Computed values

YbZn11 (I41/amd), In substituting for Zn (site 1 of 3), 1 in 22; r²SCAN; cell parameter a 10.55 Å; c 6.762 Å; doped-site bond distance d_avg, averaged over the 12 nearest neighbours 2.879 Å; change in cell volume per atom 2.553 %
HfZrMoRh (P4mm), Ag substituting for Rh, 1 in 8; r²SCAN; cell parameter a 3.305 Å; c 6.588 Å; doped-site bond distance d_avg, averaged over the 8 nearest neighbours 2.910 Å; change in cell volume per atom 0.828 %
monoclinic RuCo2Ni3Al6 (P2/m, no. 10), indium-on-aluminum substitution (InAl) (site 2 of 3), 8.33% In doping; PBEsol; cell parameter a 6.361 Å; unit cell dimension b 2.966 Å; c 8.107 Å; doped-site bond distance d_avg, averaged over the 14 nearest neighbours 2.735 Å; change in cell volume per atom 2.495 %
NbTe2, sheet; r²SCAN; cell parameter a 3.713 Å; thickness between the outermost atoms 3.637 Å
tetragonal BaCa (P4/nmm, no. 129); r²SCAN; cell parameter a 4.833 Å; c 9.186 Å; density 2.746 g/cm^3; mean NN distance 4.012 Å; closest atom–atom distance 3.913 Å
trigonal In3Ga5Se8 (P3m1, no. 156), tin-on-gallium substitution (SnGa) (site 4 of 5), substitution level 1/15; r2SCAN+D3(BJ); cell parameter a 3.877 Å; c 32.80 Å; doped-site bond distance d_avg, averaged over the 4 nearest neighbours 2.716 Å; change in cell volume per atom 1.311 %
orthorhombic YAlO3, barium-on-yttrium substitution (BaY), substitution level 1/8; r²SCAN; cell parameter a 5.334 Å; unit cell dimension b 7.432 Å; c 5.239 Å; doped-site bond distance d_avg, averaged over the 8 nearest neighbours 2.614 Å; change in cell volume per atom 2.027 %
wolframite-type MgWO4, copper-on-magnesium substitution (CuMg), 25% Cu doping; HSE06; cell parameter a 4.687 Å; unit cell dimension b 5.723 Å; c 4.896 Å; doped-site bond distance d_avg, averaged over the 6 nearest neighbours 2.100 Å; change in cell volume per atom 0.105 %
tetragonal IrRh6Pd (P4/mmm, no. 123); r²SCAN; cell parameter a 3.813 Å; c 7.656 Å
Mo4Al3 (I4/mmm), Pb substituting for Al (next to 8 Al and 6 Mo), 1 in 15; r²SCAN; cell parameter a 3.249 Å; c 20.61 Å; doped-site bond distance d_avg, averaged over the 14 nearest neighbours 2.987 Å; change in cell volume per atom 1.607 %
hexagonal Sr4Pd5Zn3 (P-6m2, no. 187), gold-on-palladium substitution (AuPd) (site 2 of 4), substitution level 1/15; r²SCAN; cell parameter a 4.425 Å; c 16.91 Å; doped-site bond distance d_avg, averaged over the 3 nearest neighbours 2.608 Å; change in cell volume per atom 0.511 %
rhombohedral LiNbF6 (R-3, no. 148), oxygen-on-fluorine substitution (OF), 4.17% O doping; PBEsol; cell parameter a 5.503 Å; c 13.52 Å; doped-site bond distance d_avg, averaged over the 2 nearest neighbours 1.994 Å; change in cell volume per atom -0.701 %
rhombohedral BiAlO3 (R3c), Sb substituting for Al, 1 in 8; r²SCAN; cell parameter a 5.505 Å; c 13.43 Å; doped-site bond distance d_avg, averaged over the 6 nearest neighbours 2.198 Å; change in cell volume per atom 5.565 %
monoclinic Ge3Si3C4 (C2, no. 5); r²SCAN; cell parameter a 4.646 Å; unit cell dimension b 23.81 Å; c 3.269 Å
tetragonal Ni5Cu (P4/mmm, no. 123); r²SCAN; cell parameter a 2.467 Å; c 10.50 Å; density 9.276 g/cm^3; mean NN distance 2.449 Å; closest atom–atom distance 2.440 Å
La2Ir2O7 (Fd-3m), S substituting for O (next to 4 La), 1 in 28; r²SCAN; cell parameter a 10.60 Å; doped-site bond distance d_avg, averaged over the 4 nearest neighbours 2.594 Å; change in cell volume per atom 3.153 %